First-principles data

formula & space group & case & theory & remark & result \\
\hline
BiHMgSr & P4/nmm & - & SevenNet-l3i5 (machine-learned potential) & - & shear modulus (Hill average) 10.39 GPa; Young's modulus (Hill average) 27.65 GPa; elastic constant C11 59.20 GPa; elastic constant C12 18.75 GPa; elastic constant C13 19.07 GPa; elastic constant C33 28.21 GPa \\
CaS$_{2}$ & Cmcm & - & HSE06 & - & formation energy -1.37 eV per atom \\
Cu$_{2}$Ni & Cmcm & - & BEEF-vdW & - & volume 11.8 Å³ per atom \\
Al5PBi2Sb2 & R3m & +1.6% biaxial strain in the (0001) plane, other dimensions held & PET-OMat-S (machine-learned potential) & - & lowest optical phonon at the zone centre (negative if imaginary) 29.91 cm⁻¹ \\
TiPtTe4 & P-3m1 & - & rVV10 & - & elastic constant C33 47.76 GPa; elastic constant C44 19.16 GPa; Poisson's ratio (Hill average) 0.270 \\
CdPbSe$_{4}$Sn$_{2}$ & P2/m & uniaxial [100] strain of -0.75% & r²SCAN+SOC & - & volume 26.6 Å³ per atom \\
La5SbP4 & Immm & - & r²SCAN+SOC & - & formation energy -1.74 eV per atom \\
KReCl6 & R-3 & - & PBEsol & - & bulk modulus 12 GPa \\
Mg2C & Fm-3m & +3% biaxial strain in the (001) plane & SevenNet-0+D3(BJ) (machine-learned potential) & without LO-TO splitting & highest zone-center phonon 478 cm⁻¹ \\
F$_{4}$MoN$_{2}$ & P-1 & uniaxial [100] strain of +0.8% & rVV10 & - & lowest optical phonon at the zone centre (negative if imaginary) 28.46 cm⁻¹ \\
RhW & P4/mmm & - & PBEsol & - & bulk modulus 324 GPa \\
AgLi2LaP2 & P-3m1 & - & evGW0@r²SCAN & - & calculated smallest direct gap 0.703 eV \\